Calculated properties

Within r²SCAN, the (112) facet of bismuth copper bromide (BiCuBr4) (P4122, No. 91) is found to have a surface energy of 0.18 J/m2.